First-principles data

KLi2SbSe3S (Cm) / PBEsol / mean electron mass: 0.52 m_e